First-principles data

Compound	Case	Functional	Remark	Result
amorphous In-Ga-O with In:Ga = 3:1	O atom (bonded to 4 In; 3.83 Å from the defect) at interstitial H (charge +1; as a hydroxyl; nearest metals In at 2.7 Å, In at 2.7 Å, In at 2.8 Å, Ga at 3.1 Å and In at 3.5 Å)	DFT-r2SCAN	not checked against measurements; a learned potential made the glass; without the cell's charged background, about 0.2 eV higher per unit of positive charge; with the core hole its sign may differ	initial-state O 1s binding-energy shift (relative to its element's mean in the defect-free film) 0.13 eV; initial-state O 1s binding-energy shift (relative to the same atom without the defect) -0.01 eV
amorphous phase of In-Ga-Zn-O with 2:1:2 cation stoichiometry	O atom (bonded to 2 Ga and 1 Zn; 2.36 Å from the defect) at an O vacancy (charge +2; the missing O was bonded to 2 In and 1 Ga; nearest metals Ga at 2.0 Å, In at 2.4 Å, In at 2.4 Å, Zn at 3.1 Å and Ga at 3.3 Å)	DFT-r2SCAN	not checked against measurements; a learned potential made the glass; without the cell's charged background, about 0.2 eV higher per unit of positive charge; with the core hole its sign may differ	initial-state O 1s binding-energy shift (relative to its element's mean in the defect-free film) 0.80 eV; initial-state O 1s binding-energy shift (relative to the same atom without the defect) 0.81 eV
amorphous Ga-Zn oxide (Ga:Zn = 5:1)	O atom (bonded to 2 Ga and 1 Zn; 3.68 Å from the defect) at an O vacancy holding one H (charge -1; as H on metal; the missing O was bonded to 2 Ga and 2 Zn; nearest metals Zn at 1.6 Å, Ga at 1.8 Å, Ga at 2.1 Å, Zn at 2.2 Å and Ga at 3.2 Å)	DFT-r2SCAN	not checked against measurements; a learned potential made the glass; metals trap two of the electrons; without the cell's charged background, about 0.2 eV higher per unit of positive charge; with the core hole its sign may differ	initial-state O 1s binding-energy shift (relative to its element's mean in the defect-free film) -0.52 eV; initial-state O 1s binding-energy shift (relative to the same atom without the defect) -0.19 eV
amorphous In-Ga-O with In:Ga = 1:2	O atom (bonded to 1 In and 2 Ga; 1.82 Å from the defect) at interstitial H (charge -1; as a hydroxyl; nearest metals Ga at 2.4 Å, Ga at 2.6 Å, In at 2.6 Å, Ga at 2.7 Å and In at 3.0 Å)	DFT-r2SCAN	not checked against measurements; a learned potential made the glass; metals trap two of the electrons, and in HSE06 such forms are almost never as stable as charge +1; without the cell's charged background, about 0.2 eV higher per unit of positive charge; with the core hole its sign may differ	initial-state O 1s binding-energy shift (relative to its element's mean in the defect-free film) -0.35 eV; initial-state O 1s binding-energy shift (relative to the same atom without the defect) 0.13 eV
amorphous Ga-Zn oxide (Ga:Zn = 1:2)	interstitial H (charge -1; with two electrons trapped on metals)	DFT-r2SCAN	not checked against measurements; a learned potential made the glass; without the cell's charged background, about 0.2 eV higher per unit of positive charge; with the core hole its sign may differ; some sites may ionize in a larger cell; some sites aren't minima in HSE06; most sites include a lasting rearrangement of the glass; most sites are probably less stable than at charge +1	initial-state O 1s binding-energy shift (averaged over the O other than a hydroxyl's within 4 Å of the defect, relative to the same atoms without it, mean over 32 sites) -0.04 eV; initial-state O 1s binding-energy shift (averaged over the O other than a hydroxyl's within 4 Å of the defect, relative to the same atoms without it, lowest of 32 sites) -0.30 eV; initial-state O 1s binding-energy shift (averaged over the O other than a hydroxyl's within 4 Å of the defect, relative to the same atoms without it, highest of 32 sites) 0.22 eV
amorphous phase of In-Ga-Zn-O with 3:2:1 cation stoichiometry	O atom (bonded to 3 In and 1 Ga; 3.23 Å from the defect) at interstitial H (charge +1; as a hydroxyl; nearest metals Ga at 2.4 Å, In at 2.6 Å, Ga at 2.7 Å, Ga at 2.7 Å and In at 3.2 Å)	DFT-r2SCAN	not checked against measurements; a learned potential made the glass; without the cell's charged background, about 0.2 eV higher per unit of positive charge; with the core hole its sign may differ	initial-state O 1s binding-energy shift (relative to its element's mean in the defect-free film) 0.08 eV; initial-state O 1s binding-energy shift (relative to the same atom without the defect) 0.28 eV
amorphous In-Zn-O with In:Zn = 1:1	O atom (bonded to 2 In and 2 Zn; 2.90 Å from the defect) at interstitial H (charge +1; as a hydroxyl; nearest metals Zn at 2.5 Å, Zn at 2.5 Å, Zn at 2.5 Å, In at 2.7 Å and In at 2.8 Å)	DFT-r2SCAN	not checked against measurements; a learned potential made the glass; includes a lasting rearrangement of the glass; without the cell's charged background, about 0.2 eV higher per unit of positive charge; with the core hole its sign may differ	initial-state O 1s binding-energy shift (relative to its element's mean in the defect-free film) 0.46 eV; initial-state O 1s binding-energy shift (relative to the same atom without the defect) 0.27 eV
amorphous In-Ga-Zn oxide (In:Ga:Zn = 2:3:1)	O atom (bonded to 1 In, 2 Ga and 1 Zn; 3.69 Å from the defect) at an O vacancy holding two H (charge +2; as one H on metal and a hydroxyl; the missing O was bonded to 2 In and 1 Ga; nearest metals Ga at 1.8 Å, In at 2.1 Å, In at 2.5 Å, Ga at 2.9 Å and Zn at 3.1 Å)	DFT-r2SCAN	not checked against measurements; a learned potential made the glass; without the cell's charged background, about 0.2 eV higher per unit of positive charge; with the core hole its sign may differ	initial-state O 1s binding-energy shift (relative to its element's mean in the defect-free film) 0.03 eV; initial-state O 1s binding-energy shift (relative to the same atom without the defect) 0.06 eV
amorphous phase of In-Ga-Zn-O with 2:1:1 cation stoichiometry	O atom (bonded to 2 In and 1 Zn; to 3 In and 1 Zn without the defect; 2.56 Å from the defect) at interstitial H (charge +1; as a hydroxyl; nearest metals Zn at 2.6 Å, In at 2.7 Å, In at 3.0 Å, In at 3.0 Å and In at 3.0 Å)	DFT-r2SCAN	not checked against measurements; a learned potential made the glass; includes a lasting rearrangement of the glass; without the cell's charged background, about 0.2 eV higher per unit of positive charge; with the core hole its sign may differ	initial-state O 1s binding-energy shift (relative to its element's mean in the defect-free film) -0.07 eV; initial-state O 1s binding-energy shift (relative to the same atom without the defect) -0.35 eV
am-InGaZnO4	O atom (bonded to 2 In and 2 Zn; 3.68 Å from the defect) at an O vacancy with one H 3.5 Å away (charge -1; as H on metal; the missing O was bonded to 3 In and 1 Zn; the metals nearest to the vacant site are Zn at 1.5 Å, Zn at 1.7 Å, Zn at 1.8 Å, Zn at 2.4 Å and Zn at 3.2 Å)	DFT-r2SCAN	not checked against measurements; a learned potential made the glass; metals trap two of the electrons, and in HSE06 such forms are almost never as stable as charge +1; includes a lasting rearrangement of the glass; without the cell's charged background, about 0.2 eV higher per unit of positive charge; with the core hole its sign may differ	initial-state O 1s binding-energy shift (relative to its element's mean in the defect-free film) -0.09 eV; initial-state O 1s binding-energy shift (relative to the same atom without the defect) -0.20 eV
amorphous In-Zn-O with In:Zn = 5:1	O atom (bonded to 4 In; 2.88 Å from the defect) at an O vacancy holding two H (charge +2; as one H on metal and a hydroxyl; the missing O was bonded to 3 In; nearest metals In at 1.9 Å, In at 2.2 Å, In at 2.7 Å, In at 3.1 Å and In at 3.3 Å)	DFT-r2SCAN	not checked against measurements; a learned potential made the glass; without the cell's charged background, about 0.2 eV higher per unit of positive charge; with the core hole its sign may differ	initial-state O 1s binding-energy shift (relative to its element's mean in the defect-free film) 0.15 eV; initial-state O 1s binding-energy shift (relative to the same atom without the defect) 0.13 eV
amorphous phase of In-Ga-Zn-O with 1:3:6 cation stoichiometry	O atom (bonded to 1 In, 1 Ga and 2 Zn; 3.69 Å from the defect) at interstitial H (charge +1; as a hydroxyl; nearest metals Ga at 2.4 Å, Ga at 2.5 Å, Zn at 2.6 Å, Zn at 2.7 Å and Ga at 2.9 Å)	DFT-r2SCAN	not checked against measurements; a learned potential made the glass; without the cell's charged background, about 0.2 eV higher per unit of positive charge; with the core hole its sign may differ	initial-state O 1s binding-energy shift (relative to its element's mean in the defect-free film) -0.18 eV; initial-state O 1s binding-energy shift (relative to the same atom without the defect) -0.03 eV
amorphous Ga-Zn-O with Ga:Zn = 1:5	O atom (bonded to 2 Ga and 2 Zn; to 2 Ga and 1 Zn without the defect; 3.11 Å from the defect) at interstitial H (charge +1; as a hydroxyl; nearest metals Zn at 2.5 Å, Zn at 2.5 Å, Ga at 2.7 Å, Zn at 2.9 Å and Zn at 3.3 Å)	DFT-r2SCAN	not checked against measurements; a learned potential made the glass; without the cell's charged background, about 0.2 eV higher per unit of positive charge; with the core hole its sign may differ	initial-state O 1s binding-energy shift (relative to its element's mean in the defect-free film) 0.33 eV; initial-state O 1s binding-energy shift (relative to the same atom without the defect) 0.42 eV
amorphous phase of In-Ga-Zn-O with 5:1:6 cation stoichiometry	O atom (bonded to 1 In and 3 Zn; 3.60 Å from the defect) at interstitial H (charge -1; as a hydroxyl; nearest metals Zn at 2.3 Å, Zn at 2.4 Å, Zn at 2.5 Å, In at 2.5 Å and Zn at 2.8 Å)	DFT-r2SCAN	not checked against measurements; a learned potential made the glass; it may ionize in a larger cell; metals trap two of the electrons, and in HSE06 such forms are almost never as stable as charge +1; without the cell's charged background, about 0.2 eV higher per unit of positive charge; with the core hole its sign may differ	initial-state O 1s binding-energy shift (relative to its element's mean in the defect-free film) -0.55 eV; initial-state O 1s binding-energy shift (relative to the same atom without the defect) -0.31 eV
am-Ga2O3	O atom (bonded to 3 Ga; 2.62 Å from the defect) at an O vacancy holding two H (charge 0; as two H on metals; the missing O was bonded to 3 Ga; nearest metals Ga at 1.7 Å, Ga at 2.1 Å, Ga at 2.9 Å, Ga at 3.2 Å and Ga at 3.5 Å)	DFT-r2SCAN	not checked against measurements; a learned potential made the glass; with the core hole its sign may differ	initial-state O 1s binding-energy shift (relative to its element's mean in the defect-free film) 0.18 eV; initial-state O 1s binding-energy shift (relative to the same atom without the defect) 0.39 eV
amorphous In-Ga-Zn oxide (In:Ga:Zn = 1:3:2)	O atom (bonded to 2 Ga and 1 Zn; 2.96 Å from the defect) at interstitial H (charge -1; as H on metal; nearest metals Zn at 1.8 Å, In at 2.0 Å, Zn at 2.0 Å, Ga at 3.1 Å and Zn at 3.6 Å)	DFT-r2SCAN	not checked against measurements; a learned potential made the glass; usually not the lowest form at this charge; includes a lasting rearrangement of the glass; without the cell's charged background, about 0.2 eV higher per unit of positive charge; with the core hole its sign may differ	initial-state O 1s binding-energy shift (relative to its element's mean in the defect-free film) 0.17 eV; initial-state O 1s binding-energy shift (relative to the same atom without the defect) 0.08 eV